First-principles data

clean NiSi(010) (Pnma setting, b the shortest axis), surface Ni atom (bonded to 4 Si, and to Ga of the adsorbate; 0.1 Å below the adsorbate-free surface's top heavy atom) beside reacted GaMe3 (split into CH3Ga (on Ni and Si) and 2 × CH3 (on Si)), θ = 0.89 nm⁻² | RPBE ΔSCF on r2SCAN+rVV10 geometries (remark: its lab check passed, but had no case like this; the thin slab distorts; the surface is metastable, as it has a lower form; other products may be lower) | core-level Ni 2p3/2 binding-energy shift (relative to the substrate's own line): -0.54 eV
monoclinic gallia, C$_{O}$ defect, defect charge 0, O site with CN = 3, host d(O–Ga) = 1.84–1.94 Å | DFT (r2SCAN) (remark: such values missed their lab check) | initial-state O 1s binding-energy shift from the perfect crystal (one atom 1.6 Å from the defect's centre): 2.11 eV | initial-state O 1s binding-energy shift from the perfect crystal (mean over 2 atoms 2.8 Å from the defect's centre): -0.28 eV | initial-state O 1s binding-energy shift from the perfect crystal (mean over 2 atoms 2.9 Å from the defect's centre): -0.13 eV | initial-state O 1s binding-energy shift from the perfect crystal (mean over 2 atoms 3.1 Å from the defect's centre, the lower in value of 2 sorts there): -0.23 eV | initial-state O 1s binding-energy shift from the perfect crystal (mean over 2 atoms 3.1 Å from the defect's centre, the higher in value of 2 sorts there): -0.06 eV
SiH$_{2}$I$_{2}$ on TiN(111) terminated by a complete O layer in the following N positions, with H on one third of the O, coverage 1.08 × 10¹⁴ cm⁻², molecular state | r2SCAN+rVV10 (remark: an idealized termination) | shortest hydrogen bond (O-H···I, from the surface's H to the acceptor): 2.73 Å | largest change in I-Si bond length on adsorption: 0.011 Å | largest change in Si-H bond length on adsorption: 0.002 Å
electron-induced heterolytic cleavage ReOF$_{3}$ → ReF$_{3}$⁺ + O⁻ in the gas phase | PBE0-D3(BJ)//ωB97X-D3(BJ) (remark: not checked against measurements) | thermochemical threshold energy at 0 K: 13.59 eV
Ca4Ni4Ge3 (Cmcm), r2SCAN structure, axes a < b < c | hybrid DFT (HSE06) | ballistic conductance per area (across the (111) plane): 0.483 ×10¹⁵ S/m²
amorphous HfO$_{2}$ film surface with an areal OH density of 6.7/nm², reaction O-H* + Hf(MeCp)2Me(OMe) → O-Hf(MeCp)2Me* + MeOH (Hf(MeCp)2Me(OMe) = methoxo(methyl)bis(methylcyclopentadienyl)hafnium) at a full inhibitor layer of (dimethylamino)trimethylsilane (bound by SiMe3(NMe2) + H* → SiC3H9* + C2H7N; 2.5 per nm²), 1.19 nm² slab cell, gas phase at 10 Pa | transition-state theory on ωB97M-V//r2SCAN+rVV10 (remark: not checked against measurements; a surface atom is drawn up, over an unknown barrier; an unconfirmed saddle; one patch of a glass that a learned potential made; with estimated vibrations) | Arrhenius activation energy of the reaction from the adsorbed state (250 °C): 2.41 eV | log10 of the rate constant of the reaction from the adsorbed state in s⁻¹ (250 °C): -12.4 | log10 of the reverse rate constant in s⁻¹ (250 °C): 9.2 | log10 of the reaction probability per collision (250 °C): -22.5
oxygen vacancy in TiN(001)/a-SiO$_{2}$/TiN(001) stack (+1.7 O/nm²), interface 1, 2.0 Å from the electrode's outermost plane, site bonded to 2 Si and 1 Ti, 8.6×10¹³ /cm² | LAK (remark: one site in one model) | number of Bader electrons that the electrode gains from the defect: 0.04
amorphous indium gallium zinc oxide with an atomic ratio of In:Ga:Zn = 4:2:3, In atom (bonded to 5 O and 1 H; to 5 O without the defect; 1.93 Å from the defect) at interstitial H (charge -1; as H on metal; nearest metals In at 1.9 Å, In at 1.9 Å, Ga at 2.8 Å, Ga at 2.9 Å and In at 3.2 Å) | LAK on r2SCAN geometries (remark: such values missed their lab check, which had only other elements; a learned potential made the glass; usually not the lowest form at this charge) | quadrupole coupling C_Q of ¹¹⁵In: -171 MHz
bare Mo(110), surface Mo atom (bonded to H and 10 Mo; level with the adsorbate-free surface's top heavy atom; one of 2 alike) beside reacted HF (split into F (on Mo) and H (on Mo)), coverage 0.89 per nm² | r2SCAN on r2SCAN+rVV10 geometries (remark: other products may be lower) | Bader charge of Mo (ground state): 0.13 e | Bader charge of Mo (with the core hole, counting its charge): -0.32 e
Si(100)-(2×1) with two H per dimer, one on each dimer atom, bis(cyclopentadienyl)dimethylhafnium adsorbed, 1.18 nm² supercell | rev-vdW-DF2//r2SCAN+rVV10 (remark: not checked against measurements) | molecular adsorption energy (negative if bound): -0.51 eV
β-phase Ga$_{2}$O$_{3}$ (C2/m) at a doping level of 1.6×10²¹ cm⁻³ (Ce substituting for 4.17% of the Ga atoms), neutral impurity under periodic boundary conditions, site surrounded by 6 O, site-symmetry group m (C$_{s}$), cell held at the undoped r2SCAN lattice, without spin-orbit coupling | DFT (r2SCAN) (remark: not checked against measurements; dopant states pin the Fermi level, so the carrier count is an estimate) | shift of the valence band edge on doping (aligned at the host's cores): -0.033 eV | spectral weight kept by the valence band edge: 89 % | share of the valence band edge on Ce: 0.5 % | spin splitting of the valence band edge (minority minus majority): 0.000 eV | shift of the conduction band edge on doping (aligned at the host's cores): 0.152 eV | spectral weight kept by the conduction band edge: 90 %
CHCHCCHCH* → CHCHC* + C$_{2}$H$_{2}$* on Al-terminated θ-CuAl$_{2}$(001) | rev-vdW-DF2 (remark: not checked against measurements) | reaction energy (each species adsorbed separately): 0.69 eV
near-surface H out-diffusion in Rh(111), 1.8 H atoms/nm², from the most stable subsurface site within 2.15 Å of the surface to the most stable surface site, tunneling neglected | RPBE + harmonic transition-state theory on rescaled rev-vdW-DF2 geometries and vibrations | log10 of the rate constant in s⁻¹ (200 °C): 12.4 | log10 of the rate constant in s⁻¹ (300 °C): 12.5 | log10 of the rate constant in s⁻¹ (400 °C): 12.6
molybdenum monophosphide (P-6m2), unsupported (10-10) film with a thickness of 0.84 nm, made, asymmetric slab of 6 atomic layers, ordered Cl adlayer of 9.7 atoms/nm² on the P-terminated top surface, T = 300 K, transport along [0001], projected onto atomic spheres | DFT (r2SCAN) (remark: the adsorbed atoms are so close that they probably repel and overlap) | share of the ballistic conductance (on the adsorbed Cl): 1.3 % | share of the ballistic conductance (layer 1 from the top, P): 1.4 % | share of the ballistic conductance (layer 2 from the top, Mo): 37.5 % | share of the ballistic conductance (layer 3 from the top, P): 2.2 % | share of the ballistic conductance (layer 4 from the top, Mo): 15.4 % | share of the ballistic conductance (layer 5 from the top, P): 2.2 %
indium gallium zinc oxide (P2/m), Zn$_{Ga}$–Sn$_{In}$ pair, Ga and Zn ordered in rows, charge +1, spin 1/2, on the In site with 6 O at a mean 2.19 Å, about Cs symmetry, nucleus: Ga with 5 O at 1.89 to 2.00 Å, 1.94 Å from the atom with the most spin | PBEsol on HSE06 geometries (remark: not a gapped ground state in this method) | quadrupole coupling eQVzz/h of ⁶⁹Ga: 16.3 MHz | net spin on the atom (in its Voronoi cell): -0.005 electrons
host-network oxygen near the interface of a-InGa$_{3}$Zn$_{2}$O$_{8}$ covered by a-HfO$_{2}$, 0.2 Å into the amorphous HfO2 from interface 1, total charge +1, reaction: O-H → H on another O, sought towards the channel's middle | r2SCAN + harmonic transition-state theory (remark: one path at one site in one model; only H's modes are counted; no tunnelling; not checked against measurements) | kinetic isotope effect on the forward rate, hydrogen over deuterium (at 125 °C): 3.5 | kinetic isotope effect on the forward rate, hydrogen over deuterium (at 400 °C): 2.2
gaseous WO2F2 | PBE0-D3(BJ) | W-O distance (centre to ligand): 1.687 Å | W-F distance (centre to ligand): 1.842 Å | intrinsic atomic orbital charge on the central W: 2.09 e | Bader charge on the central W: 3.02 e
amorphous In-Ga-Zn oxide (In:Ga:Zn = 2:1:1), Ga atom (bonded to 5 O; to 4 O without the defect; 3.38 Å from the defect) at an O vacancy holding one H (charge -1; as H on metal; the missing O was bonded to 2 In and 2 Zn; nearest metals Zn at 1.5 Å, Zn at 2.1 Å, In at 2.5 Å, In at 2.5 Å and In at 2.9 Å) | DFT (r2SCAN) (remark: such values missed their lab check; a learned potential made the glass; it may ionize in a larger cell; metals trap two of the electrons, and in HSE06 such forms are almost never as stable as charge +1; includes a lasting rearrangement of the glass; the sign means little, as η is near 1) | quadrupole coupling C_Q of ⁷¹Ga: -16.4 MHz | field-gradient asymmetry η: 0.95
w-Al$_{0.75}$Sc$_{0.25}$N with 6.25% O on the anion sublattice and 2.08% compensating vacancies on the cation sublattice, (0001) film, in-plane biaxial strain +3%, a single quasi-random Al$_{35}$Sc$_{12}$N$_{45}$O$_{3}$ configuration | DFT (r2SCAN) (remark: not checked against measurements) | longitudinal sound speed along c at open circuit: 8.77 km/s
gas-phase reaction SeMe(NMe2) → SeMe + NMe2 | CCSD(T)//PBE0-D3(BJ) (remark: not checked against measurements) | bond dissociation enthalpy at 298 K: 205.6 kJ/mol
gas-phase dissociation SiCl2(NEtMe)⁺ → SiCl(NEtMe) + Cl⁺ | ωB97M-V//ωB97X-D3(BJ) (remark: not checked against measurements) | dissociation energy at 0 K: 9.08 eV
the gas-phase reaction PtF3 → PtF2 + F | PBE0-D3(BJ) (remark: not checked against measurements; spin-orbit coupling is treated only roughly) | bond dissociation enthalpy at 298 K: 218.8 kJ/mol | reaction entropy at 298 K and 1 bar: 101 J/(mol K)
aqueous cleavage of the Si-O bond of Si(CH=CH2)(OH)2-OSiH3 (a cluster model of a low-k film or a silane's monolayer) by HF2⁻, associative attack at 1 molar etchant, with 3 more water molecules included explicitly | ωB97M-V/SMD//B3LYP-D4 (remark: this method missed its lab check) | electronic energy of the reactant complex relative to the separated reactants: -48.4 kJ/mol | electronic energy of the first transition state relative to the separated reactants (Si-F forms): -23.1 kJ/mol | electronic energy of the intermediate relative to the separated reactants (adduct): -37.1 kJ/mol | electronic energy of the second transition state relative to the separated reactants (Si-O breaks and H transfer): -23.6 kJ/mol | electronic energy of the product complex relative to the separated reactants: -61.1 kJ/mol
amorphous indium gallium zinc oxide with an atomic ratio of In:Ga:Zn = 2:1:2, In atom (with a share of the trapped electrons; neighbours O at 2.04, 2.18 and 2.19 Å; nearest metal Zn at 2.56 Å; 1.87 Å from the defect) at an O vacancy (charge 0; the missing O was bonded to 2 In and 2 Zn; nearest metals Zn at 1.8 Å, In at 1.9 Å, Zn at 2.2 Å, In at 2.5 Å and In at 2.9 Å) | DFT (r2SCAN) (remark: not checked against measurements; a learned potential made the glass; it may ionize in a larger cell; with the core hole its sign may differ) | initial-state In 1s binding-energy shift (relative to its element's mean in the defect-free film): 0.05 eV | initial-state In 1s binding-energy shift (relative to the same atom without the defect): 0.02 eV